Computed values

At the RPBE//r²SCAN+rVV10 level, the etch step (*CH2)2(*O)SiF + H(g) → (*CH2)(*O)SiF• + *CH3 (H• breaking the Si-C back bond, from the C side; CH2 in place of two of the site's O neighbours) on SiO2(101) (α-cristobalite) with a surface hydroxyl density of 4.9 nm⁻² in the form of single silanols (1.63 nm² surface cell) (remark: r2SCAN+rVV10 missed its lab check on barriers; semilocal DFT tends to lower or remove radicals' barriers) shows an E_a from the adsorbed state of 1.14 eV, a relative energy of the transition state, with the separated reactants as zero of 1.22 eV and an overall activation barrier (maximum energy increase from any state to a subsequent one) of 1.22 eV.